{"compound": "YF", "system": "ultrathin sheet", "method": "DFT-LDA", "density of states within about 0.2 eV of the Fermi level [states/eV per atom]": 1.749}
{"compound": "Nb4VC5", "space_group": "R-3m, rhombohedral", "system": "+2% biaxial strain parallel to (11-20)", "method": "RPBE", "density of states within about 0.2 eV of the Fermi level [states/eV per atom]": 0.432}